DFT results

HSE06 (partly with r2SCAN force constants) + T-matrix and Boltzmann transport gives Mo on C's site in 4H-SiC in P63mc (4H polytype, hexagonal (h) C site, neutral, Mo relaxed off the site, like an interstitial beside a vacancy, 1e20 defects/cm³, averaged over directions) (remark: the same calculation in r2SCAN missed its lab check; from a small supercell, whose images affect the defect strongly) a phonon thermal conductivity at room temperature with the defect's mass mismatch but unchanged force constants of 182 W/(m K) and a lattice thermal conductivity at room temperature with defect scattering from force-constant changes only of 232 W/(m K).